Simulation summary

According to PET-MAD-S 1.6 (machine-learned potential), ordered Ca₂NBr₀.₅I₀.₅ (R-3m, rhombohedral) has a ΔEf of -1.57 eV/atom.
At the r2SCAN level, ordered La₂Ru₂Al₀.₅Ga₀.₅ (C2, monoclinic) shows a ΔEf of -0.44 eV/atom.
At the r2SCAN level, AuCu₆In₂ (C2/m, monoclinic) shows a ΔEf of -0.01 eV/atom.
According to r2SCAN, VMoIr₆ (P-6m2, hexagonal) has a ΔEf of -0.46 eV/atom.
According to PET-MAD-S 1.6 (machine-learned potential), Sc3AsSe2 (C2/m) has a ΔEf of -1.79 eV/atom.
At the MACE-MPA-0 (machine-learned potential) level, MgZr₃N₄ (I4/mmm, tetragonal) shows a ΔEf of -1.59 eV/atom.
According to r2SCAN, Ta₄CoAl (P4/mcc, tetragonal) has a ΔEf of -0.20 eV/atom.
According to HSE06, Ta₄Ru₃RhGa₂Al₂ (Imm2, orthorhombic) has a ΔEf of -0.54 eV/atom.